Calculated properties

We ran r2SCAN on an O atom (bonded to 1 In and 2 Ga; 3.39 Å from the defect) at an O vacancy (charge +2; the missing O was bonded to 1 In and 3 Ga; nearest metals Ga at 1.8 Å, Ga at 2.3 Å, In at 2.8 Å, Ga at 3.2 Å and Ga at 3.5 Å) in amorphous In-Ga oxide (In:Ga = 1:2) (remark: such values missed their lab check; a learned potential made the glass) and found that its quadrupole coupling C_Q of ¹⁷O is 6.55 MHz and its field-gradient asymmetry η is 0.25.